Computed values

According to OFR2, a substitutional Pb impurity at the Ga site in CdGaNO in #29 (1 of 8 replaced) (remark: doubtful: it includes the strain energy of another functional's geometry) has a ΔE_sub of 3.06 eV.
At the r²SCAN+SOC level, a substitutional Sc impurity at the Nb site in cubic columbium carbide (1 of 16 replaced) (remark: doubtful) shows a ΔE_sub of -0.74 eV.
At the AM05 level, a substitutional Nb impurity at the Zr site in Zr2Pd9Ge in #123 (1 of 4 replaced) (remark: doubtful: it includes the strain energy of another functional's geometry) shows a ΔE_sub of 1.87 eV.
According to DFT-r2SCAN, a substitutional Cl impurity at the O site (6-fold site) in SrCu2O3 in #65 (1 of 18 replaced) has a ΔE_sub of 2.08 eV.
According to r²SCAN+D3(BJ)-ATM, a substitutional S impurity at the O site in Y6In2CO in #225 (1 of 4 replaced) has a ΔE_sub of 2.95 eV.
At the vdW-DF-C09 level, a substitutional Ag impurity at the Au site (next to 12 Au) in NiAu3 in #123 (1 of 24 replaced) (remark: doubtful: it includes the strain energy of another functional's geometry) shows a ΔE_sub of -0.14 eV.
According to DFT-r2SCAN, a substitutional Pb impurity at the Ag site (next to 10 Ag and 2 Sn) in Ag8Sn in #139 (1 of 24 replaced) has a ΔE_sub of 0.64 eV.
At the SevenNet-l3i5 (machine-learned potential) level, Ge substituting for Si in RbAu3Si in R3 (1 in 7) shows a ΔE_sub of 0.13 eV.
At the DFT-HSE06 level, Ga substituting for Cd in CdHgZn2S4 in Pm (1 in 4) (remark: doubtful: it includes the strain energy of another functional's geometry) shows a ΔE_sub of 1.03 eV.
According to r²SCAN+D3(BJ), a substitutional Sb impurity at the S site (site 1 of 2) in YCuS2 in #19 (1 of 16 replaced) (remark: doubtful: it includes the strain energy of another functional's geometry) has a ΔE_sub of 3.70 eV.
According to DFT-r2SCAN, V substituting for Ti in Sc2TiInO in P4/mmm (1 in 6) has a ΔE_sub of 0.48 eV.
At the DFT-PBEsol level, a substitutional Bi impurity at the In site (site 3 of 3) in In7Te10 in #155 (1 of 14 replaced) shows a ΔE_sub of 0.73 eV.
At the SevenNet-l3i5 (machine-learned potential) level, a substitutional Ba impurity at the Sr site in cubic double perovskite strontium aluminum tantalate (1 of 8 replaced) shows a ΔE_sub of 0.51 eV.
At the DFT-r2SCAN level, a substitutional Re impurity at the Nb site in A15 triniobium aluminide (1 of 24 replaced) shows a ΔE_sub of -0.34 eV.
At the mBEEF level, a substitutional Te impurity at the As site (site 2 of 2) in In6PAs2Sb3 in #156 (1 of 6 replaced) (remark: doubtful: it includes the strain energy of another functional's geometry) shows a ΔE_sub of 0.17 eV.
At the DFT-PBEsol level, a substitutional Nb impurity at the Ta site in TaMnPt2 in #123 (1 of 8 replaced) shows a ΔE_sub of 0.12 eV.
At the DFT-r2SCAN level, a substitutional Ag impurity at the Mg site in MgLaSn in #194 (1 of 12 replaced) shows a ΔE_sub of -0.08 eV.
At the PET-OMat-S (machine-learned potential) level, Sn substituting for In in In2Al3Sb5 in Cm (1 in 6) shows a ΔE_sub of 0.46 eV.
According to DFT-PBEsol, Ge substituting for C in Nb2GaC MAX phase in P63/mmc (1 in 8) has a ΔE_sub of 4.07 eV.
At the DFT-PBEsol level, Sb substituting for Si (site 3 of 3) in Fe4TiSi3 in P4/mmm (1 in 12) shows a ΔE_sub of 3.40 eV.
At the DFT-r2SCAN level, a substitutional Ba impurity at the K site (14-fold site) in K5PdO2I in #123 (1 of 20 replaced) (remark: doubtful) shows a ΔE_sub of -0.62 eV.
At the r²SCAN+SOC level, a substitutional Ru impurity at the Al site in Zr3AlC2 MAX phase in #194 (1 of 6 replaced) (remark: doubtful: it includes the strain energy of another functional's geometry) shows a ΔE_sub of 1.08 eV.
According to PET-OMAD-S (machine-learned potential), a substitutional Ge impurity at the Ga site (site 1 of 3) in Sr2Ir3AuGa4 in #21 (1 of 12 replaced) has a ΔE_sub of -0.09 eV.
According to rev-vdW-DF2, Cd substituting for Ge in chalcopyrite ZnGeP2 in I-42d (1 in 8) (remark: doubtful: it includes the strain energy of another functional's geometry) has a ΔE_sub of 1.44 eV.
According to rev-vdW-DF2, a substitutional Te impurity at the Se site (site 1 of 2) in Pd3Se4 in #166 (1 of 16 replaced) (remark: doubtful: it includes the strain energy of another functional's geometry) has a ΔE_sub of 0.08 eV.
At the DFT-r2SCAN level, a substitutional Se impurity at the Ag site in 3R-silver indium oxide (1 of 16 replaced) shows a ΔE_sub of 0.92 eV.
According to PET-OMat-S (machine-learned potential), Co substituting for Rh in IrRh3 in Pm-3m (1 in 24) has a ΔE_sub of 0.25 eV.
According to DFT-PBEsol, Ga substituting for Sn (4-fold site) in BaIr2Sn2 in Cmme (1 in 12) has a ΔE_sub of 0.06 eV.
According to SOGGA, a substitutional In impurity at the Hg site in Hg3AsS4Br in #186 (1 of 12 replaced) (remark: doubtful: it includes the strain energy of another functional's geometry) has a ΔE_sub of 0.01 eV.
According to DFT-HSE06, V substituting for Hf in SrHfO3 in R-3c (1 in 6) has a ΔE_sub of 3.18 eV.
At the DFT (LDA) level, C substituting for N (site 1 of 8) in ScInAl2N4 in P3m1 (1 in 32) (remark: doubtful: it includes the strain energy of another functional's geometry) shows a ΔE_sub of 4.10 eV.
According to DFT-PBEsol, a substitutional Pd impurity at the Ge site in Hf3Ge2 in #127 (1 of 12 replaced) has a ΔE_sub of 1.10 eV.